Calculated properties

| Compound | Symmetry | Case | Functional | Result |
|---|---|---|---|---|
| cubic HfMnPtRh | F4̄3m, #216 | - | DFT (LDA) | density of states within about 0.2 eV of the Fermi level 0.808 states/eV per atom; mean Fermi velocity 4.519 10⁵ m/s; spin polarisation near the Fermi level -20.20 %; largest spin moment on one atom 3.771 μB |
| rhombohedral Mn₄GaPb₃ | R3, #146 | - | mBEEF | net magnetic moment 2.0 μB/atom |
| triclinic C₁₁H₂₀N₂O₃ | P1, #1 | at 2 GPa | HSE06+D3(BJ) | computed band gap 6.4 eV |
| orthorhombic Cu₃Ag | Pmmn, #59 | - | BEEF-vdW | computed band gap 0.0 eV |